Calculated properties

r2SCAN run on amorphous InGaZnO4 of low density (5.53 g/cm³), O atom (bonded to 2 In and 1 Ga; 2.85 Å from the defect) at interstitial H (charge -1; as H on metal; nearest metals Zn at 1.6 Å, Zn at 1.7 Å, In at 2.3 Å, Ga at 3.3 Å and Zn at 3.5 Å) (remark: not checked against measurements; a learned potential made the glass; usually not the lowest form at this charge; without the cell's charged background, about 0.2 eV higher per unit of positive charge; with the core hole its sign may differ) finished: initial-state chemical shift of the O 1s binding energy from its mean in the defect-free film = 0.41 eV, change in the atom's initial-state O 1s binding energy on introducing the defect = -0.12 eV